We ran ωB97M-V/SMD//B3LYP-D4 on the second transition state in the aqueous cleavage of the Si-N bond of Si(OSiH3)2(OH)-NHSiH3 (a cluster model of silicon oxynitride) by H3PO4 (3 further explicit waters, etchant at 1 mol/L, associative path; at this point: Si-N breaks) and found that its Si-N Wiberg bond order (bond to the leaving group) is 0.19, its intrinsic atomic orbital (IAO) charge on the Si center is 1.90 e and its q_IAO(leaving N) is -0.98 e.